Computed values

## MgAgAsO4 in Cmcm
DFT (PBEsol) results
bulk modulus: 108 GPa

## TaVMoRu in P4mm
HSE06 hybrid DFT results
bulk modulus: 265 GPa

## Li2Ba2ZrSe5 in C2/m
DFT (PBEsol) results
bulk modulus: 38 GPa

## Cd4S3Te in Pm
DFT (PBEsol) results
bulk modulus: 54 GPa

## Mo2RhCu in P4/mmm
PET-OMAD-S (machine-learned potential) results
bulk modulus: 239 GPa

## BaAs2Te4 in R-3m
rVV10 results
bulk modulus: 38 GPa

## Rb2LuScS4 in P2/m
DFT (PBEsol) results
bulk modulus: 50 GPa

## Ga4PAs2Bi in Amm2
PET-OMAD-S (machine-learned potential) results
bulk modulus: 58 GPa

## CsYW2O8 in P-3m1
DFT (PBEsol) results
bulk modulus: 23 GPa

## Hf2InAlC in P4/mmm
DFT (PBEsol) results
bulk modulus: 144 GPa

## Ba2In2O5 in I-42m
DFT (PBEsol) results
bulk modulus: 98 GPa

## RbGaBr2Cl in P-1
DFT (PBEsol) results
bulk modulus: 8 GPa